Calculated properties

rev-vdW-DF2 gives an ordered monolayer of the thiol C6H5F9S (R-SH → RS* + ½ H2, R = 1H,1H,2H,2H-perfluorohexyl) on clean Ag(111) (molecules packed at 2.78 per nm², 1 to a cell) (remark: this kind of calculation missed its lab check; without the metal adatoms that real thiolates bind) a monolayer thickness (from the uncoated surface's top atom to the molecules', not counting H) of 8.0 Å. transition-state theory on RPBE//r2SCAN+rVV10 predicts that the reaction Cl* + H* → HCl(g) (recombinative desorption) at the two atoms of one dimer (Ge-Cl and Ge-H) on otherwise Cl-passivated Ge(001)-2×1 surface (lateral cell area of 2.56 nm²) (remark: r2SCAN+rVV10 missed its lab check on barriers; the products lie above the transition state) has a log10 of the rate constant of crossing the barrier in s⁻¹ (300 °C) of 1.6, a log10 of the rate constant of crossing the barrier in s⁻¹ (400 °C) of 3.3 and a log10 of the rate constant of crossing the barrier in s⁻¹ (500 °C) of 4.6. r2SCAN+rVV10 predicts that Mo(CO)₆ on fluorinated β-Ga₂O₃(010) (2.9 terminal F and 8.7 bridging F per nm²) (undissociated, 0.73 molecules/nm²) (remark: the surface is metastable, as it has a lower form) has a net Bader charge on the adsorbate of 0.05 e and a vacuum level shift on adsorption of -0.87 eV. ωB97M-V//PBE0-D3(BJ) gives the gas-phase reaction CoH(CO)4 → Co(CO)4 + H (remark: not checked against measurements; unsure, as CCSD(T) disagrees) a bond dissociation enthalpy at 298 K of 249.6 kJ/mol, a Gibbs energy of reaction at 298 K and 1 bar of 212 kJ/mol, a Gibbs energy of reaction at 500 K and 1 bar of 186 kJ/mol and a Gibbs energy of reaction at 700 K and 1 bar of 160 kJ/mol. HSE06 on r2SCAN geometries predicts that an In atom (neighbours O at 2.04, 2.09, 2.10, 2.14 and 2.56 Å; nearest metal In at 3.30 Å; 5.32 Å from the defect) at an O vacancy (charge +1; the missing O was bonded to 2 In and 2 Zn; nearest metals In at 1.9 Å, Zn at 2.1 Å, In at 2.4 Å, Zn at 2.5 Å and Zn at 3.5 Å) in amorphous InGaZnO_x (In/Ga/Zn molar ratio 2/1/3) (remark: not checked against measurements; a learned potential made the glass; this method's Ga and In couplings were 30 to 70% too small in two measured radicals; the isotropic part lacks core polarization; this form is never the stable one in HSE06) has an isotropic ¹¹⁵In hyperfine coupling of 40.3 MHz, a principal ¹¹⁵In hyperfine value (smallest in size) of 36.4 MHz, a principal ¹¹⁵In hyperfine value (middle in size) of 36.8 MHz and a principal ¹¹⁵In hyperfine value (largest in size) of 47.6 MHz. PBE0-D3(BJ) predicts that the gas-phase reaction ReCp(vtms)(CO)2 → ReCp(CO)2 + SiMe3(vinyl) (vtms: vinyltrimethylsilane) has a shortest Re-C distance to the leaving ligand in the reactant of 2.206 Å, a longest Re-C distance to the leaving ligand in the reactant of 2.250 Å, a total Wiberg-Mayer bond order to the leaving ligand of 1.04, a Bader charge on the leaving ligand in the reactant of -0.24 e and an electronic dissociation energy to unrelaxed fragments of 323 kJ/mol. r2SCAN+rVV10 gives AlMe2Cl adsorbed on β-Si3N4(0001) with 6.0 Cl and 6.0 NH per nm² (coverage 0.67 per nm², intact) (remark: at best metastable, as a reacted form is lower in r2SCAN+rVV10) a net Bader charge on the adsorbate of 0.01 e and a vacuum level shift on adsorption of 0.20 eV. ωB97M-V without VV10//ωB97X-D3(BJ) gives gaseous Mo(O)HCl (name: chlorohydridooxomolybdenum) a dipole moment of 0.42 D. r2SCAN+rVV10//rev-vdW-DF2 predicts that the reaction BN* → B* + N* on Al-terminated Al3Ti(110) (remark: the same calculation in rev-vdW-DF2 missed its lab check) has an activation barrier from the adsorbed reactant of 1.20 eV. r2SCAN+rVV10 predicts that a surface Ir atom (bonded to 9 Ir, and to Mo of the adsorbate; 0.1 Å above the adsorbate-free surface's top heavy atom) beside reacted MoOCl4 (split into Cl3MoO (on Ir) and Cl (on Ir)) on bare Ir(111) (coverage 0.98 per nm²) (remark: other products may be lower) has a shortest bond length Ir-Ir of 2.62 Å, a longest bond length Ir-Ir of 2.86 Å and a bond length Ir-Mo (to the adsorbate) of 2.39 Å. r2SCAN ΔSCF predicts that the N–vacancy complex (NSe–VSe) in 2H-tungsten diselenide (2H polytype, at the measured lattice, charge -1, atom: Se with 3 W at 2.49 to 2.52 Å, 3.5 Å from the defect) (remark: such values missed their lab check, which had only other elements; the ground state's spin is unsure) has a core-level Se 3d binding-energy shift (relative to the perfect crystal) of -0.48 eV, an initial-state part of the Se 3d shift (relative to the perfect crystal) of -0.49 eV and a final-state (screening) part of the Se 3d shift (relative to the perfect crystal) of 0.01 eV. optB88-vdW//rev-vdW-DF2 gives the reaction Al(CH3CH(CH2)CH3)2(CH2CHCH2)* → Al(CH3CH(CH2)CH3)(CH2CHCH2)* + CH3CH(CH2)CH3* on Al/Rh-terminated RhAl(110) (remark: the same calculation in rev-vdW-DF2 missed its lab check; no saddle was found on the path) an energy of the proposed path's top relative to the gas-phase reactant of -2.42 eV.